First-principles data

According to MACE-MPA-0 (machine-learned potential), Sc<sub>4</sub>HfNi<sub>5</sub> (space group P4/mmm, no. 123) has a cell volume per atom of 16.1 A^3/atom.